Task: estimate the DFT-r2SCAN result for the Co_V defect in corundum V₂O₃ (1 in 16).
Answer: density of states within about 0.4 eV of the Fermi level 0.494 states/eV per atom, spin polarisation near the Fermi level 89.12 %, net spin moment of the cell 30 μB and largest spin moment on one atom 1.662 μB

Q: What does v2-sregTM give for the Pd_Zn× defect in ScPdAuZn (F-43m) (32-atom cell)?
A: The density of states within about 0.4 eV of the Fermi level is 0.491 states/eV per atom.

Task: estimate the DFT-PBEsol result for a neutral Fe-on-Ga antisite (next to 10 Fe and 2 Ga) in Fe5Ga3 (Cmmm) (32-atom cell).
Answer: density of states within about 0.4 eV of the Fermi level 0.867 states/eV per atom, spin polarisation near the Fermi level -50.33 %, net spin moment of the cell 43.19 μB and largest spin moment on one atom 2.411 μB

Task: estimate the WC result for the Vac_Ba× defect in Ba₂ZrMoO₆ (I4/mmm) (30-atom cell).
Answer: density of states within about 0.4 eV of the Fermi level 0.319 states/eV per atom, spin polarisation near the Fermi level 8.42 %, net spin moment of the cell 0.750 μB and largest spin moment on one atom 0.825 μB